Simulation summary

According to PBE+D3(BJ), AlIn3Sb2Bi2 in Fmm2 (remark: doubtful: the cell and its end members may not have kept one structure) has an energy of mixing from In2SbBi and Al2SbBi in the P4mm structure of 15.01 meV/atom.
According to PBE+D3(BJ), AlInSbBi in Pmm2, no. 25 (remark: doubtful: the cell and its end members may not have kept one structure) has an energy of mixing from In2SbBi and Al2SbBi in the P4mm structure of 46.78 meV/atom.